We ran HLE17 on Ba3Fe2SnO9 in P-3m1 and found that its highest spin magnetic moment among all atomic sites is 3.536 Bohr magnetons. We ran PBEsol on Mn2Fe3Ga4 in P-3m1 (at 12 GPa) and found that its magnetization M is 0.78 Bohr magnetons per atom. When Al<sub>5</sub>B<sub>2</sub>N<sub>5</sub>P<sub>2</sub> in R3m is calculated with r2SCAN+rVV10, the volume is 10.5 Å³ per atom. We ran PBEsol on NaBaZnBi in F-43m and found that its polycrystalline Poisson's ratio ν (Hill average) is 0.303, its polycrystalline P-wave velocity is 2.701 km/s, its transverse sound velocity v<sub>t</sub> of the polycrystalline aggregate is 1.435 km/s and its elastic Debye temperature θ<sub>D</sub> is 151.4 K.